DFT results

β-Mg₂V₂O₇, biaxially strained by -1.5% in the (001) plane
functional: DFT (PBEsol)
strain energy: 2.953 meV per atom
mean in-plane stress σ_∥ (positive = tensile): -2.676 GPa

ordered Cd₀.₄Hg₀.₆S (space group R3m), +1.2% axial strain in the [11̄00] direction
functional: PET-MAD-S 1.6 (machine-learned potential)
strain energy: 0.412 meV per atom
uniaxial normal stress (compression negative): 0.445 GPa

Y₂Mn₃FeSi₄ (space group P4̄m2), strained +3% in shear between [001] and [110]
functional: PET-OMat-S (machine-learned potential)
strain energy: 3.711 meV per atom
shearing stress (τ): 2.552 GPa

Al₅InP₂As₄ (space group P3m1), -1% axial strain in the [11̄00] direction
functional: PET-OMAD-S (machine-learned potential)
strain energy: 0.670 meV per atom
uniaxial normal stress (compression negative): -0.935 GPa

La₂Y₃PdPt (space group P1̄), biaxially strained by -0.75% in the (001) plane
functional: PET-OMat-S (machine-learned potential)
strain energy: 0.817 meV per atom
mean in-plane stress σ_∥ (positive = tensile): -0.624 GPa

SiO2 (space group P1), +1% uniaxial strain along [100]
functional: r2SCAN meta-GGA
strain energy: 0.502 meV per atom
uniaxial normal stress (compression negative): 1.154 GPa

Ba2PrRuO6 (space group P4/mmm), +4.5% uniaxial strain along [100], other dimensions held
functional: MACE-MPA-0 (machine-learned potential)
strain energy: 19.62 meV per atom
uniaxial normal stress (compression negative): 8.295 GPa

Ti₄Ru₅Al (space group P4/mmm), -2.4% axial strain in the [100] direction
functional: SevenNet-l3i5 (machine-learned potential)
strain energy: 6.511 meV per atom
uniaxial normal stress (compression negative): -6.055 GPa

ordered Ga₀.₈₇₅Al₀.₁₂₅Te₀.₁₂₅Se₀.₈₇₅ (space group P3m1), +1% axial strain in the [11̄00] direction
functional: rev-vdW-DF2
strain energy: 0.576 meV per atom
uniaxial normal stress (compression negative): 0.787 GPa

TaRhCoZn (space group F4̄3m), (110) plane strained biaxially by +3.6%, remaining dimensions unchanged
functional: PET-OMat-S (machine-learned potential)
strain energy: 45.83 meV per atom
mean in-plane stress σ_∥ (positive = tensile): 13.29 GPa

Ba2Ag2Zn4GaPb (space group C2), -1.6% uniaxial strain along [010]
functional: PET-OMAD-S (machine-learned potential)
strain energy: 0.730 meV per atom
uniaxial normal stress (compression negative): -0.651 GPa

Co₆PtNi (space group C2/m), -1.2% axial strain in the [100] direction
functional: EAM (force field)
strain energy: 0.615 meV per atom
uniaxial normal stress (compression negative): -1.422 GPa